Computed values

Crystal	Space group	Case	Theory	Remark	Result
rhombohedral MnHfSi2Se6	R3	temperature: 300	r²SCAN+rVV10	without scattering by spins	lattice thermal conductivity in its best direction at 300 K by the Boltzmann equation in r2SCAN 3.96 W/(m K); mean lattice thermal conductivity with one isotope of each element at 300 K by the Boltzmann equation in r2SCAN 3.06 W/(m K); lattice thermal conductivity along a at 300 K by the Boltzmann equation in r2SCAN 3.96 W/(m K); lattice thermal conductivity along b at 300 K by the Boltzmann equation in r2SCAN 3.96 W/(m K); lattice thermal conductivity along c at 300 K by the Boltzmann equation in r2SCAN 1.16 W/(m K)
monoclinic ScGa2O4	C2/m	temperature: 300	DFT-r2SCAN	-	lattice thermal conductivity in its best direction at 300 K by the Boltzmann equation in r2SCAN 35.05 W/(m K); mean lattice thermal conductivity with one isotope of each element at 300 K by the Boltzmann equation in r2SCAN 19.40 W/(m K); share of the heat-carrying phonons' scattering that is by four-phonon collisions at 300 K by the Boltzmann equation in r2SCAN 4.1 %; free path beyond which half of the heat is carried at 300 K by the Boltzmann equation in r2SCAN 110.1 nm; lattice thermal conductivity along a at 300 K by the Boltzmann equation in r2SCAN 10.30 W/(m K); lattice thermal conductivity along b at 300 K by the Boltzmann equation in r2SCAN 35.05 W/(m K)
orthorhombic MgGeN2 (magnesium germanium nitride)	Pca21	-	r²SCAN+rVV10	-	lattice thermal conductivity in its best direction at 300 K by the Boltzmann equation in r2SCAN 49.49 W/(m K)
cubic KSrTiTaO6	F-43m	temperature: 300, grain: 20	DFT-r2SCAN	-	lattice thermal conductivity in its best direction at 300 K by the Boltzmann equation in r2SCAN 3.02 W/(m K); mean lattice thermal conductivity with one isotope of each element at 300 K by the Boltzmann equation in r2SCAN 3.03 W/(m K); share of the heat-carrying phonons' scattering that is by four-phonon collisions at 300 K by the Boltzmann equation in r2SCAN 27.3 %; free path beyond which half of the heat is carried at 300 K by the Boltzmann equation in r2SCAN 1.7 nm; lattice thermal conductivity along a at 300 K by the Boltzmann equation in r2SCAN 3.02 W/(m K); lattice thermal conductivity along b at 300 K by the Boltzmann equation in r2SCAN 3.02 W/(m K)
tetragonal Ca3CdO4	I4/mmm	temperature: 300	DFT-r2SCAN	-	lattice thermal conductivity in its best direction at 300 K by the Boltzmann equation in r2SCAN 12.85 W/(m K); mean lattice thermal conductivity with one isotope of each element at 300 K by the Boltzmann equation in r2SCAN 12.87 W/(m K); share of the heat-carrying phonons' scattering that is by four-phonon collisions at 300 K by the Boltzmann equation in r2SCAN 10.0 %; free path beyond which half of the heat is carried at 300 K by the Boltzmann equation in r2SCAN 354.0 nm; lattice thermal conductivity along a at 300 K by the Boltzmann equation in r2SCAN 12.85 W/(m K); lattice thermal conductivity along b at 300 K by the Boltzmann equation in r2SCAN 12.85 W/(m K)
PKU-5 (Al4B6O15)	-	temperature: 300	DFT-r2SCAN	-	lattice thermal conductivity in its best direction at 300 K by the Boltzmann equation in r2SCAN 24.46 W/(m K); mean lattice thermal conductivity with one isotope of each element at 300 K by the Boltzmann equation in r2SCAN 15.59 W/(m K); share of the heat-carrying phonons' scattering that is by four-phonon collisions at 300 K by the Boltzmann equation in r2SCAN 4.8 %; free path beyond which half of the heat is carried at 300 K by the Boltzmann equation in r2SCAN 82.2 nm; lattice thermal conductivity along a at 300 K by the Boltzmann equation in r2SCAN 11.05 W/(m K); lattice thermal conductivity along b at 300 K by the Boltzmann equation in r2SCAN 11.05 W/(m K)
trigonal Mg4HgCd4S9	P3m1	temperature: 300	DFT-r2SCAN	-	lattice thermal conductivity in its best direction at 300 K by the Boltzmann equation in r2SCAN 6.11 W/(m K); mean lattice thermal conductivity with one isotope of each element at 300 K by the Boltzmann equation in r2SCAN 4.64 W/(m K); share of the heat-carrying phonons' scattering that is by four-phonon collisions at 300 K by the Boltzmann equation in r2SCAN 18.4 %; free path beyond which half of the heat is carried at 300 K by the Boltzmann equation in r2SCAN 17.6 nm; lattice thermal conductivity along a at 300 K by the Boltzmann equation in r2SCAN 6.11 W/(m K); lattice thermal conductivity along b at 300 K by the Boltzmann equation in r2SCAN 6.11 W/(m K)
rhombohedral SnGeTe2	R3m	-	r²SCAN+rVV10	-	lattice thermal conductivity in its best direction at 300 K by the Boltzmann equation in r2SCAN 4.52 W/(m K)
monoclinic HfMo2O8 (hafnium molybdate)	C2/m	temperature: 300	r²SCAN+rVV10	-	lattice thermal conductivity in its best direction at 300 K by the Boltzmann equation in r2SCAN 3.29 W/(m K); mean lattice thermal conductivity with one isotope of each element at 300 K by the Boltzmann equation in r2SCAN 2.36 W/(m K); share of the heat-carrying phonons' scattering that is by four-phonon collisions at 300 K by the Boltzmann equation in r2SCAN 20.0 %; free path beyond which half of the heat is carried at 300 K by the Boltzmann equation in r2SCAN 12.8 nm; lattice thermal conductivity along a at 300 K by the Boltzmann equation in r2SCAN 2.20 W/(m K); lattice thermal conductivity along b at 300 K by the Boltzmann equation in r2SCAN 3.29 W/(m K)
tetragonal GaSbO4 (gallium antimonate)	I41md	temperature: 300	DFT-r2SCAN	-	lattice thermal conductivity in its best direction at 300 K by the Boltzmann equation in r2SCAN 27.82 W/(m K); mean lattice thermal conductivity with one isotope of each element at 300 K by the Boltzmann equation in r2SCAN 25.04 W/(m K); share of the heat-carrying phonons' scattering that is by four-phonon collisions at 300 K by the Boltzmann equation in r2SCAN 3.1 %; free path beyond which half of the heat is carried at 300 K by the Boltzmann equation in r2SCAN 65.5 nm; lattice thermal conductivity along a at 300 K by the Boltzmann equation in r2SCAN 23.28 W/(m K); lattice thermal conductivity along b at 300 K by the Boltzmann equation in r2SCAN 23.28 W/(m K)
GaAl4N5	P3m1	temperature: 300, grain: 20	DFT-r2SCAN	-	lattice thermal conductivity in its best direction at 300 K by the Boltzmann equation in r2SCAN 187.55 W/(m K); mean lattice thermal conductivity with one isotope of each element at 300 K by the Boltzmann equation in r2SCAN 149.74 W/(m K); share of the heat-carrying phonons' scattering that is by four-phonon collisions at 300 K by the Boltzmann equation in r2SCAN 2.0 %; free path beyond which half of the heat is carried at 300 K by the Boltzmann equation in r2SCAN 183.1 nm; lattice thermal conductivity along a at 300 K by the Boltzmann equation in r2SCAN 187.55 W/(m K); lattice thermal conductivity along b at 300 K by the Boltzmann equation in r2SCAN 187.55 W/(m K)
trigonal NaSrScBr6	P-31c	temperature: 300	DFT-r2SCAN	-	lattice thermal conductivity in its best direction at 300 K by the Boltzmann equation in r2SCAN 0.68 W/(m K); mean lattice thermal conductivity with one isotope of each element at 300 K by the Boltzmann equation in r2SCAN 0.66 W/(m K); share of the heat-carrying phonons' scattering that is by four-phonon collisions at 300 K by the Boltzmann equation in r2SCAN 20.2 %; free path beyond which half of the heat is carried at 300 K by the Boltzmann equation in r2SCAN 5.0 nm; lattice thermal conductivity along a at 300 K by the Boltzmann equation in r2SCAN 0.65 W/(m K); lattice thermal conductivity along b at 300 K by the Boltzmann equation in r2SCAN 0.65 W/(m K)
rhombohedral Ra7Th(BO3)6	R-3	temperature: 300	DFT-r2SCAN	-	lattice thermal conductivity in its best direction at 300 K by the Boltzmann equation in r2SCAN 0.77 W/(m K); mean lattice thermal conductivity with one isotope of each element at 300 K by the Boltzmann equation in r2SCAN 0.65 W/(m K); share of the heat-carrying phonons' scattering that is by four-phonon collisions at 300 K by the Boltzmann equation in r2SCAN 32.1 %; free path beyond which half of the heat is carried at 300 K by the Boltzmann equation in r2SCAN 4.9 nm; lattice thermal conductivity along a at 300 K by the Boltzmann equation in r2SCAN 0.59 W/(m K); lattice thermal conductivity along b at 300 K by the Boltzmann equation in r2SCAN 0.59 W/(m K)
Cu2CdSiTeS3	Cm	-	DFT-r2SCAN	-	lattice thermal conductivity in its best direction at 300 K by the Boltzmann equation in r2SCAN 3.77 W/(m K)
orthorhombic MgBeS2	Pna21	temperature: 300	r²SCAN+rVV10	-	lattice thermal conductivity in its best direction at 300 K by the Boltzmann equation in r2SCAN 20.65 W/(m K); mean lattice thermal conductivity with one isotope of each element at 300 K by the Boltzmann equation in r2SCAN 19.38 W/(m K); share of the heat-carrying phonons' scattering that is by four-phonon collisions at 300 K by the Boltzmann equation in r2SCAN 5.9 %; free path beyond which half of the heat is carried at 300 K by the Boltzmann equation in r2SCAN 108.8 nm; lattice thermal conductivity along a at 300 K by the Boltzmann equation in r2SCAN 18.09 W/(m K); lattice thermal conductivity along b at 300 K by the Boltzmann equation in r2SCAN 20.65 W/(m K)
tetragonal Ag2ZnSiTe4	I-4	temperature: 300	r²SCAN+rVV10	-	lattice thermal conductivity in its best direction at 300 K by the Boltzmann equation in r2SCAN 1.05 W/(m K); mean lattice thermal conductivity with one isotope of each element at 300 K by the Boltzmann equation in r2SCAN 1.04 W/(m K); share of the heat-carrying phonons' scattering that is by four-phonon collisions at 300 K by the Boltzmann equation in r2SCAN 26.6 %; free path beyond which half of the heat is carried at 300 K by the Boltzmann equation in r2SCAN 39.2 nm; lattice thermal conductivity along a at 300 K by the Boltzmann equation in r2SCAN 1.05 W/(m K); lattice thermal conductivity along b at 300 K by the Boltzmann equation in r2SCAN 1.05 W/(m K)